Simulation summary

compound; space group; case; functional; remark; ΔEf [eV]
CdMgSe3Zn; P6_3mc; neutral hydrogen interstitial, 36-atom cell, chemical potentials of the pure elements; r2SCAN+SOC; doubtful: it includes the strain energy of another functional's geometry; 2.17
In5IrZr; P4/mmm; neutral zirconium self-interstitial, 28-atom cell, chemical potentials of the pure elements; vdW-DF2; doubtful: it includes the strain energy of another functional's geometry; 2.48
Ga2MgSe2Te2; P1; neutral gallium vacancy defect (site 1 of 2), 35-atom cell, chemical potentials of the pure elements; r2SCAN+D4; doubtful: it includes the strain energy of another functional's geometry; 2.94
CuIrZn6; Pmm2; neutral zinc vacancy defect (site 2 of 4), 32-atom cell, chemical potentials of the pure elements; DFT-PBEsol; -; 0.88
AuBiSr2; P4/mmm; neutral gold vacancy defect, 32-atom cell, chemical potentials of the pure elements; r2SCAN+SOC; doubtful: it includes the strain energy of another functional's geometry; 0.67
Al2AuZr; P4/mmm; neutral gold vacancy defect, 32-atom cell, chemical potentials of the pure elements; hybrid DFT (HSE06); doubtful: it includes the strain energy of another functional's geometry; 2.49
AlCoRhRu; P3m1; neutral aluminum-on-ruthenium antisite, 36-atom cell, chemical potentials of the pure elements; PET-OMat-S (machine-learned potential); -; -0.70
AsP3; R3; neutral arsenic self-interstitial, P-rich limit, 36-atom supercell; hybrid DFT (HSE06); doubtful: it includes the strain energy of another functional's geometry; 2.28
PdV2; Fd-3m; neutral palladium vacancy defect, V-rich limit, 24-atom supercell; hybrid DFT (HSE06); doubtful: it includes the strain energy of another functional's geometry; 4.02
MnCo5Ni2; P4/mmm; neutral Ni vacancy (next to 12 Co), 32-atom cell, from the pure elements; DFT (r2SCAN); -; 1.55
Mo2S8TiW; Imm2; neutral tungsten-on-molybdenum antisite, 24-atom cell, chemical potentials of the pure elements; SevenNet-0 (machine-learned potential); doubtful: it includes the strain energy of another functional's geometry; 0.16
La2Ir4Sn3Sb; P-4m2; neutral Sn vacancy (4-fold site), 30-atom cell, from the pure elements; GAM; doubtful: it includes the strain energy of another functional's geometry; 1.47